| Crystal | Symmetry | System | Method | Remark | Defect formation energy [eV] |
|---|---|---|---|---|---|
| Ti2Ru3Ir3Al4 | Imm2 | neutral Al-on-Ru antisite (site 2 of 3), 24-atom cell, from the pure elements | HSE | doubtful: it includes the strain energy of another functional's geometry | 1.93 |